First-principles data

We ran r2SCAN ΔSCF on r2SCAN+rVV10 geometries on a surface Mo atom (bonded to 10 Mo, and to O and N of the adsorbate; 0.1 Å above the adsorbate-free surface's top heavy atom) beside reacted N2O (split into N2 (on Mo) and O (on Mo)) on bare Mo(110) (coverage 0.89 per nm²) (remark: other products may be lower) and found that its core-level Mo 3d5/2 binding energy (from the Fermi level, calibrated to one measured line) is 228.29 eV, its core-level Mo 3d5/2 binding-energy shift (relative to the substrate's own line) is 0.39 eV, its initial-state part of the Mo 3d5/2 shift (relative to the substrate's own line) is 0.58 eV and its final-state (screening) part of the Mo 3d5/2 shift (relative to the substrate's own line) is -0.19 eV.